DFT results

crystal, theory, remark, energy change when the adatom swaps with a surface atom [eV]
a single Ru adatom on Au(111) under 3% of biaxial tension, r2SCAN+rVV10, "the adatom is metastable, as it's lower once it enters or rearranges the surface", -0.800
a single Au adatom on Cu(100) under 3% of biaxial tension, r2SCAN+rVV10, -, 0.143